Simulation summary

amorphous In-Ga-Zn oxide (In:Ga:Zn = 2:2:1), Ga atom (bonded to 4 O at 1.82 to 1.85 Å), defect-free, quenched sample 8 by HSE06 on r2SCAN geometries (remark: such values missed their lab check; a learned potential made the glass) -> ⁷¹Ga NMR quadrupolar coupling parameter C_Q 14.2 MHz
the gas-phase reaction Te(OEt)2 + NH3 → Te(NH2)(OEt) + EtOH by ωB97M-V//PBE0-D3(BJ) (remark: not checked against measurements) -> molar enthalpy of reaction, Δ_rH_m, at 298 K 8.9 kJ/mol, reaction Gibbs free energy at 298 K and 1 bar -2 kJ/mol, reaction Gibbs free energy at 500 K and 1 bar -10 kJ/mol, reaction Gibbs free energy at 700 K and 1 bar -19 kJ/mol
amorphous Ga2O3, O atom (bonded to 3 Ga; 3.90 Å from the defect) at interstitial H (charge -1; as H on metal; nearest metals Ga at 1.6 Å, Ga at 2.1 Å, Ga at 2.8 Å, Ga at 2.8 Å and Ga at 3.5 Å) by r2SCAN (remark: not checked against measurements; a learned potential made the glass; usually not the lowest form at this charge; without the cell's charged background, about 0.2 eV higher per unit of positive charge; with the core hole its sign may differ) -> O 1s XPS binding energy shift (initial-state approximation) referenced to the mean of all O sites in the defect-free film -0.39 eV, defect-induced initial-state shift in the O 1s binding energy of the same atom -0.04 eV
gas-phase dissociation Ni(EtCp)2⁺ → Ni(EtCp)⁺ + EtCp by ωB97M-V//ωB97X-D3(BJ) (remark: not checked against measurements; a ground state's spin is unsure) -> dissociation energy at 0 K 3.89 eV
isolated Ni adatom on Cu(100) by RPBE (remark: the same calculation in r2SCAN+rVV10 missed its lab check on metal adatoms) -> energy of adsorption from the free atom (negative for stable adsorption) -2.958 eV
amorphous oxide with a metal composition of In:Ga:Zn = 2:1:1, interstitial H (charge 0; as H on metal; nearest metals Zn at 1.7 Å, In at 2.1 Å, Zn at 2.6 Å, In at 2.8 Å and In at 3.0 Å) by LAK on r2SCAN geometries (remark: not checked against measurements; a learned potential made the glass; the structure isn't a minimum in HSE06; this form is never the stable one in HSE06) -> standard deviation of the complete electron paramagnetic resonance line shape from hyperfine coupling to indium, gallium and hydrogen nuclei 17.4 mT, standard deviation of the complete electron paramagnetic resonance line shape from hyperfine coupling to all indium, gallium and hydrogen nuclei but the single largest contributor 14.1 mT, spin PR (fraction of the ~170-atom supercell) 0.050
Σ17 (410)[001] symmetric tilt grain boundary in rock-salt ZrN by r2SCAN + Landauer transport (remark: this method missed its lab check on pure metals' clean boundaries; its magnetic state is unsure; may not be converged) -> resistance-area product 1.24 fΩ m², ⟨R⟩, average electron reflection probability 57.1 %, ballistic Landauer conductance per unit area 0.4618 ×10¹⁵ S/m²
Ru(0001) with a quarter monolayer of atomic oxygen adsorbed at hcp hollows in a (2×2) arrangement, Cl atom (bonded to 3 Ru of the surface; one of 2 alike) of reacted Cl2 (split into 2 × Cl (on Ru)), coverage 0.99 per nm² by RPBE ΔSCF on r2SCAN+rVV10 geometries (remark: other products may be lower) -> BE(Cl 2p3/2) relative to the Fermi edge with single-line experimental calibration 198.59 eV
diamond cubic Si (Fd$\bar{3}$m), Pt$_{\mathrm{Si}}$, charge 0, atom: Si with 3 Si at 2.33 to 2.34 Å and 1 Pt at 2.35 Å, 2.3 Å from the defect by r2SCAN ΔSCF (remark: such values missed their lab check; the ground state's spin is unsure; one k-point can split like atoms by about 0.3 eV; the frozen core may make Si's shifts 10 to 20% too large) -> Si 2p core-electron binding energy shift (ΔCEBE) relative to the pristine lattice -0.67 eV, initial-state component of the silicon 2p XPS chemical shift, referenced to the defect-free host -0.62 eV, screening contribution to the Si 2p binding-energy shift with respect to the pristine crystal -0.05 eV
interstitial C at the Σ11 (113)[1-10] symmetric tilt grain boundary in fluorite CoSi2, 2.13 solute atoms per nm² by r2SCAN -> shortest C-Si contact 1.88 Å, shortest C-Co contact 2.09 Å, segregation-induced normal expansion of the grain boundary, relative to the undecorated boundary 0.12 Å
the gas-phase dissociation LaOF → LaO + F by B2GP-PLYP-D3(BJ)//ωB97X-D3(BJ) (remark: not checked against measurements) -> energy required to break the bond at T = 0 K 6.03 eV
polar Pca2₁ phase of HfO$_2$ with 6.25 cat.% Ce, (111) film at +2% biaxial strain, one quasi-random Hf30Ce2O64 cell, uniform polarization reversal with the polar and spacer layers swapping roles by PBEsol (remark: the same calculation in r2SCAN+rVV10 missed its lab check; another path to the same state is lower; real films switch at far lower fields) -> forward intrinsic coercive field (maximum-slope estimate from the switching path) 14.3 MV/cm, E$_c$,int from the path's maximum slope, backward direction 14.2 MV/cm
clean Cu(111) compared with amorphous Al$_2$O$_3$ with an OH density of 7.2 nm⁻², initial uptake of isopropoxodimethylaluminium after the inhibitor acetic acid (100 Pa; a full layer wherever it stays), precursor at 10 Pa by transition-state theory on optB88-vdW//r2SCAN+rVV10 (no better than guessing on published processes) (remark: r2SCAN+rVV10 missed its lab check on sticking probabilities; first steps on ideal surfaces, not a film's selectivity; one patch of a glass that a learned potential made; the limits are for a further step that takes 1 s or no time; the slab has a lower form; this approach missed its lab check on selectivity; uptake on Al2O3 may be too low; uptake on Cu(111) is rough) -> lower bound on log10(r$_{uptake}$ on Cu(111) / r$_{uptake}$ on Al$_2$O$_3$) at 150 °C 15.3, upper limit of log10(R_Cu(111)/R_Al$_2$O$_3$) for uptake at 150 °C 16.4
gas-phase reaction TaI5 + H2O → TaI4(OH) + HI by ωB97M(2)//PBE0-D3(BJ) (remark: not checked against measurements; the barrier from the reactants' complex may be much higher) -> H$_{TS}$ − ΣH(separated reactants) at 298 K, one step 20.7 kJ/mol
wurtzite GaN (P6$_3$mc), Sn$_{\mathrm{Ga}}$-V$_{\mathrm{Ga}}$ complex, net spin 3 μB at charge +1 and 2 μB at charge 0 by HISS (remark: the spin is unsure; such values missed their lab check) -> PL FWHM (0 K, electron capture, initial charge +1) 0.43 eV, emission linewidth at 0 K for hole capture by the 0 charge state 0.43 eV
transition state for diffusion of F into the Al-terminated γ-TiAl(110) surface, indices of the four-atom cell, 1.5 F atoms/nm², between its most stable site on the surface and that up to 2.15 Å deep by rev-vdW-DF2 -> height of F relative to the top atomic plane of the clean surface -1.92 Å, minimum F–Al interatomic distance 1.83 Å, minimum F–Ti interatomic distance 1.97 Å, atoms-in-molecules (AIM) charge of fluorine -0.99 e